Calculated properties

Task: estimate the AM05 result for LuCu2O4 in I41/a (remark: doubtful: the run may have ended in a false, metastable or unconverged electronic or spin state).
Answer: average DOS within approximately ±0.4 eV of the Fermi level 0.490 states/eV per atom and largest on-site spin moment 0.001 μB

Task: estimate the r2SCAN+rVV10 result for a sheet of PtSSe3Zr in No. 8 (thickness 1 layer) (remark: doubtful).
Answer: IP 5.69 eV